Calculated properties

the first transition state in the aqueous cleavage of the Si-N bond of Si(CH2SiH3)(OH)2-NHSiH3 (a cluster model of SiCN) by H3PO4 with H3O⁺ (3 further explicit waters, etchant at 1 mol/L, its parts already together, associative path; at this point: Si-O forms) was studied in ωB97M-V/SMD//B3LYP-D4, where its Wiberg index of the scissile Si–N bond to the leaving group equals 0.54, its IAO partial charge of the central Si equals 1.77 e, its intrinsic atomic orbital (IAO) charge of the departing nitrogen equals -0.93 e and its Wiberg bond index of the forming Si–O bond equals 0.12.
Within HSE06-D3(BJ)//r2SCAN+rVV10, the ligand transfer F* + BCl3 → Cl* + BFCl2, which hands Cl to a top Al atom (originally bonded to 2 O and 2 F) on fluorinated α-Al<sub>2</sub>O<sub>3</sub>(0001), θ(F) = 10.2 nm⁻² (1.37 nm² cell) (remark: r2SCAN+rVV10 missed its lab check on barriers; a lower path may exist; a more strongly bound state lies off this path; the starting site has a lower form) is found to have an overall activation barrier including product desorption (maximum energy increase from any state to a subsequent one) of 0.29 eV.
Within DD-PBE0 on HSE06 geometries, the V<sub>O</sub>–C<sub>O</sub> center in HfO<sub>2</sub> (hafnium dioxide) in No. 29 (charge +1, spin 1/2, on the O site with 4 Hf at a mean 2.18 Å and the O site with 4 Hf at a mean 2.18 Å, about C1 symmetry, nucleus: Hf with 5 O at 2.04 to 2.20 Å and 1 C at 2.18 Å, 2.18 Å from the atom with the most spin) (remark: this charge is never the stable one; the electron may be partly the host's own; the isotropic part lacks core polarization) is found to have a ¹⁷⁷Hf Fermi contact hyperfine interaction of -22.3 MHz and an axial part (A∥ − A<sub>iso</sub>)/2 of the ¹⁷⁷Hf hyperfine tensor of 1.01 MHz.
Within PBEsol on HSE06 geometries, the V<sub>C</sub>–Ge<sub>C</sub> center in diamond (carbon) (charge -1, spin 1/2, about C2h symmetry) (remark: not a gapped ground state in this method) is found to have a total spin population on the C atoms of 0.98 electrons and a total spin population on the Ge atoms of 0.02 electrons.
Within ωB97M-V//r2SCAN+rVV10, CO on the AlN(10-10) surface, terminated by F on the outermost Al and H on the outermost N, one per atom (coverage 1.08 per nm², intact) (remark: not checked against measurements) is found to have a binding energy to the surface (negative if bound) of -0.27 eV.
An ordered monolayer of the carboxylic acid C12H25NO2 (R-COOH → RCOO* + H*, R = 11-aminoundecyl, H* on a surface anion) on bare (111) surface of Cu<sub>2</sub>O (4.84 molecules per nm², 3 per cell) was studied in rev-vdW-DF2 (remark: this kind of calculation missed its lab check; such tilts were far too large; a non-stoichiometric surface may be more stable; not every molecule is bonded to the surface; protons moved, so the layer isn't quite the equation's product; includes a rearrangement of the surface), where its average tilt of the tails away from the perpendicular to the surface equals 31.7 °.
Within LAK ΔSCF on r2SCAN geometries, an O atom (bonded to 2 Si at 1.64 to 1.76 Å and 1 Ti at 2.17 Å; 3.0 Å from the defect's centre; 2.1 Å into the amorphous SiO2 from the electrode's outer plane) at H on O's site (2.0 Å into the amorphous SiO2 from the electrode's outer plane) in a stack of TiN(001)/a-SiO<sub>2</sub>/TiN(001) stack with 1.7 extra O atoms per nm² (remark: atoms' shifts narrowly missed their lab check; one small model of the interface; the oxide's binding energies are probably too high) is found to have an O 1s XPS peak position in binding energy (E<sub>F</sub> = 0, calibrated to one measured peak) of 532.83 eV.
Within G0W0@ωB97X-D3(BJ)//ωB97X-D3(BJ), gaseous MoOF2 (name: difluorooxomolybdenum) (remark: not checked against measurements) is found to have a negative of the energy of occupied level 1 relative to vacuum, counted from the highest, degenerate levels grouped of 10.0 eV, a negative of the energy of occupied level 2 relative to vacuum, counted from the highest, degenerate levels grouped of 10.2 eV, a negative of the energy of occupied level 3 relative to vacuum, counted from the highest, degenerate levels grouped of 13.6 eV, a negative of the energy of occupied level 4 relative to vacuum, counted from the highest, degenerate levels grouped of 13.9 eV, a negative of the energy of occupied level 5 relative to vacuum, counted from the highest, degenerate levels grouped of 14.1 eV and a negative of the energy of occupied level 6 relative to vacuum, counted from the highest, degenerate levels grouped of 14.2 eV.
Within r2SCAN+rVV10//rev-vdW-DF2, CH<sub>3</sub>CH(CH<sub>3</sub>)OH* → CH<sub>3</sub>CH(CH<sub>2</sub>)OH* + H* on Cp-precovered Rh(111) (1.9 Cp/nm²) (1.57 nm² cell) (remark: the same calculation in rev-vdW-DF2 missed its lab check on clean surfaces' barriers; any barrier to entering the layer is left out; the slab's lower magnetic state isn't used) is found to have a TS energy vs. gas-phase reactant of -0.21 eV.
An O atom (bonded to 3 Ga; to 1 In and 3 Ga without the defect; 3.11 Å from the defect) at an O vacancy holding one H (charge -1; as H on metal; the missing O was bonded to 2 In, 1 Ga and 1 Zn; nearest metals In at 1.7 Å, Zn at 2.2 Å, Ga at 2.3 Å, In at 3.1 Å and Ga at 3.4 Å) in amorphous oxide with a metal composition of In:Ga:Zn = 2:3:1 was studied in LAK on r2SCAN geometries (remark: such values missed their lab check; a learned potential made the glass; it may ionize in a larger cell; metals trap two of the electrons, and in HSE06 such forms are almost never as stable as charge +1), where its ¹⁷O quadrupolar coupling constant C_Q equals 3.95 MHz.
The complex formed by a H interstitial and vanadium substituting for Si in 4H-silicon carbide in No. 186 (on the quasi-cubic site of Si, net spin 1 μB at charge +1 and 2 μB at charge 0) was studied in HSE06 (remark: such values missed their lab check), where its photoluminescence linewidth at 0 K for recombination of a conduction-band electron with the defect in charge state +1 equals 0.34 eV and its full width at half maximum of the emission band at 0 K for hole capture at charge 0 equals 0.32 eV.
Within CCSD(T)//ωB97X-D3(BJ), electron-impact ion-pair formation from gas-phase TaF<sub>4</sub>(NH<sub>2</sub>) giving TaF<sub>3</sub>(NH<sub>2</sub>)⁺ and F⁻ (remark: not checked against measurements) is found to have a reaction threshold energy from thermochemistry at 0 K of 9.72 eV.
The reaction MoO2Cl2 → MoO2Cl* + Cl* (dissociative adsorption) on Mo(110), with half a layer of O in threefold hollows (2×1) (1.12 nm² cell) was studied in r2SCAN+rVV10 (remark: a structure isn't fully relaxed; its electronic state is in doubt; other bonds change too), where its zero-point-energy correction to the energy barrier from the initial state of the path equals -0.03 eV.
Within rev-vdW-DF2, the reaction Ru(cyclo[CH2CHCHCHCHCH])(CO)3* → Ru(CO)3* + cyclo[CH2CHCHCHCHCH]* on Al/Ru-terminated RuAl(110) (remark: this method missed its lab check; a ligand is bound by another atom than usual; an earlier saddle may be higher) is found to have an intrinsic activation energy of the surface step, from the adsorbed reactant of 0.29 eV.
Within HSE06 on r2SCAN geometries, ZnO:V (P63mc, [V] = 2.6×10²¹ cm⁻³, 6.25% of Zn sites) (periodic array of neutral dopants, at the undoped r2SCAN lattice, no spin-orbit coupling) (remark: not checked against measurements; the Fermi level is uncertain) is found to have a Fermi energy E<sub>F</sub> above the conduction-band minimum (CBM) of 1.740 eV.
Within collision theory for hard spheres 5 Å across, the gas-phase oxidative addition Rh(EtCp) + GeH4 → RhH(EtCp)(GeH3) (remark: not checked against measurements; no saddle was found, and the real rate may be far lower; needs a change of spin, so may be far slower; may be far slower at low pressure) is found to have a log₁₀ k<sub>∞</sub> at 100 °C (upper limit, singlet PES, k<sub>∞</sub> in cm³ molec⁻¹ s⁻¹) of -9.5, a log₁₀ k<sub>∞</sub> at 200 °C (upper limit, singlet PES, k<sub>∞</sub> in cm³ molec⁻¹ s⁻¹) of -9.5, a log₁₀ k<sub>∞</sub> at 300 °C (upper limit, singlet PES, k<sub>∞</sub> in cm³ molec⁻¹ s⁻¹) of -9.4 and a log₁₀ k<sub>∞</sub> at 400 °C (upper limit, singlet PES, k<sub>∞</sub> in cm³ molec⁻¹ s⁻¹) of -9.4.